DFT results

## the reaction C2H5* → CH3CH* + H* on Ir(111)
optB88-vdW//rev-vdW-DF2 results
remark: not checked against measurements
reaction energy for separately adsorbed reactants and products: -0.07 eV

## AlN (amorphous), reaction Al-N + H2O → Al-OH + H-N of one molecule with one Al-N bond, lowest found in a search over such bonds
PBE0-D3(BJ) on r²SCAN+rVV10 geometries results
remark: the same calculation in r2SCAN+rVV10 missed its lab check on reaction energies; a learned potential made the glass; the search is unsure in glasses with a metal; the attacked bond doesn't fully break
reaction energy relative to the gas-phase molecule and the pristine glass (negative = exothermic): -2.43 eV

## methylated a-SiO2 (SiOCH model) with 2.8 Si-CH3 and 1.4 OH per nm², reaction acetone → C3H6O(CH3)* (in which the surface's Si-C bond parts, with what it took from the surface in brackets), 1.45 nm² cell
r²SCAN+rVV10 results
remark: not checked against measurements; one patch of a glass that a learned potential made; the slab may have a lower form
ΔE_rxn (separated reactants → adsorbed products): -1.54 eV

## otherwise clean Si(001)-2×1, reaction GeH3* → GeH2* + H* (decomposition of an adsorbed fragment; the group's H moves to a surface Si atom that is bonded to its site, and its Ge atom bonds to a surface Si atom that is bonded to its site) at neighbouring atoms of two dimers in one row (Si-GeH3 and Si-H), 2.36 nm² cell
RPBE//r²SCAN+rVV10 results
remark: not checked against measurements
energy of reaction to the product, lowest-energy site found: -0.95 eV

## reaction Ni(dmap)* → Ni(CH3N(CH3)CHCH(CH3)O)* + H* on Ni/Si-terminated NiSi(111), dmap: 1-dimethylamino-2-propoxide
RPBE//rev-vdW-DF2 results
remark: this method puts whole depositions too far uphill
reaction energy for separately adsorbed reactants and products: 0.24 eV

## bare Ru(0001) surface, reaction Ru(tmm)(CO)3 → C7H5O3Ru* + H* (by C-H scission; Ru(tmm)(CO)3 = tricarbonyl(trimethylenemethane)ruthenium) at a full inhibitor layer of ethanethiol (bound by EtSH → C2H5S* + ½ H2; 6.3 per nm²), less one molecule per cell,, 1.57 nm² cell
r²SCAN+rVV10 results
remark: not checked against measurements; the inhibitors move aside, over an unknown barrier
ΔE_rxn (separated reactants → adsorbed products): 0.47 eV

## amorphous Si3N4 with 4.3 NH2 and 4.3 NH per nm², reaction N-H* + PH2(tBu) → N-PH(tBu)* + H2 (PH2(tBu) = (tert-butyl)phosphine), 1.16 nm² cell
ωB97M-V//r²SCAN+rVV10 results
remark: not checked against measurements; its edge-sharing tetrahedra may be unusually reactive; one patch of a glass that a learned potential made; the slab has a lower form
ΔE_rxn (separated reactants → adsorbed products): -0.19 eV
ΔEr for non-interacting reactants going to non-interacting products: -0.09 eV
energy cost of desorbing the volatile by-product: 0.10 eV

## elementary step CH3CH2CH2C* + * → CH3CH2CHC* + H* on tetragonal WSi2(112) with Si termination
r²SCAN+rVV10//rev-vdW-DF2 results
remark: not checked against measurements
reaction energy for separately adsorbed reactants and products: 0.05 eV

## reaction Ti(CH3CH(CH3)O)2(NH)* → Ti(CH3CH(CH3)OH)(CH3CH(CH3)O)N* on N/Ti-terminated TiN(100)
optB88-vdW//rev-vdW-DF2 results
remark: this method puts whole depositions too far uphill
reaction energy for separately adsorbed reactants and products: 1.64 eV

## conversion of adsorbed TiBr4 and adsorbed AlH3 into adsorbed AlH3Br and adsorbed TiBr3 on Al-terminated Al3Ti(110)
RPBE//rev-vdW-DF2 results
remark: this method puts whole depositions too far uphill; the program warned about an electronic state
reaction energy for separately adsorbed reactants and products: -0.01 eV

## CH3CHCH2(a) → CH2CHCH2(a) + H(a) on the Mo(111) facet
r²SCAN+rVV10//rev-vdW-DF2 results
remark: not checked against measurements
reaction energy for separately adsorbed reactants and products: -0.35 eV

## surface decomposition of SiBr3N(CH3)2* to SiBr2N(CH3)2* + Br* on the Si termination of TaSi2(10-12)
rev-vdW-DF2 results
remark: not checked against measurements
reaction energy for separately adsorbed reactants and products: -1.61 eV

## dissociation step *CHOH → *CH + *OH on the (211) facet of Rh
r²SCAN+rVV10//rev-vdW-DF2 results
remark: not checked against measurements; the slab's lower magnetic state isn't used
reaction energy for separately adsorbed reactants and products: -1.01 eV

## CH3N(CH2)CH2CH2N(CH3)CH3(ads) → CH3N(CH2)CH2CHN(CH3)CH3(ads) + H(ads) on CoSi(100) with mixed Co/Si termination
rev-vdW-DF2 results
remark: not checked against measurements
reaction energy for separately adsorbed reactants and products: 0.13 eV

## bare W(110), reaction BuPO3H2 → O2P(OH)Bu* + H* (by O-H scission; BuPO3H2 = butylphosphonic acid), 1.13 nm² cell
r²SCAN+rVV10 results
remark: not checked against measurements
energy change from isolated reactants to adsorbed products, surface annealed: -3.89 eV

## CH2CH* + O* -> C2H2* + OH* on Pt (111)
RPBE//rev-vdW-DF2 results
remark: not checked against measurements
reaction energy for separately adsorbed reactants and products: 0.00 eV

## bare Cu(111) surface, reaction Hf(NO3)4 → HfN4O12* (with its ring open) at a full inhibitor layer of butanethiol (bound by BuSH → C4H9S* + ½ H2; 6.1 per nm²), less one molecule per cell,, 1.48 nm² cell
r²SCAN+rVV10 results
remark: not checked against measurements; the inhibitors move aside, over an unknown barrier
ΔE_rxn (separated reactants → adsorbed products): -1.21 eV

## Al(C2H5)2(a) → Al(C2H5)(a) + C2H5(a), NiAl(110), Al/Ni termination
r²SCAN+rVV10//rev-vdW-DF2 results
remark: this method puts whole depositions too far uphill
reaction energy for separately adsorbed reactants and products: 0.33 eV

## reaction Al(dmap)(CH3)* → Al(dmap)* + CH3* on Al-terminated θ-CuAl2(001), dmap: 1-dimethylamino-2-propoxide
RPBE//rev-vdW-DF2 results
remark: this method puts whole depositions too far uphill
reaction energy for separately adsorbed reactants and products: 0.21 eV

## amorphous Al2O3 with 7.2 OH/nm², reaction O-H* + MoO2Cl2 → O-MoO2Cl* + HCl at a full inhibitor layer of phenol (bound by phenol + OH* → C6H5O* + H2O; 3.6 per nm²), 1.11 nm² cell
rev-vdW-DF2//r²SCAN+rVV10 results
remark: not checked against measurements; one patch of a glass that a learned potential made; the separated products may be too high; the slab has a lower form
ΔEr for non-interacting reactants going to non-interacting products: -0.03 eV

## reaction CH3CH(a) → CH2CH(a) + H(a) on Al-terminated γ-TiAl(110)
rev-vdW-DF2 results
remark: not checked against measurements
reaction energy for separately adsorbed reactants and products: 0.05 eV

## SiOₓ (amorphous, x = 1.5, cell formula Si44O66), reaction Si-Si + HF → Si-F + H-Si of one molecule with one Si-Si bond, mean over 3 typical bonds
r²SCAN+rVV10 results
remark: this method missed its lab check on reaction energies; the glass is a bond-switching model
reaction energy relative to the gas-phase molecule and the pristine glass (negative = exothermic): -0.77 eV

## CH3N(CH2)CH2(a) → CH3N(CH)CH2(a) + H(a) on the Ni(111) facet
rev-vdW-DF2 results
remark: not checked against measurements
reaction energy for separately adsorbed reactants and products: -0.11 eV

## the reaction Ta(N(CH3)2)(NH2)* → Ta(HN(CH3)2)(NH)* on N-terminated ε-TaN(10-11)
r²SCAN+rVV10//rev-vdW-DF2 results
remark: this method puts whole depositions too far uphill
reaction energy for separately adsorbed reactants and products: 0.26 eV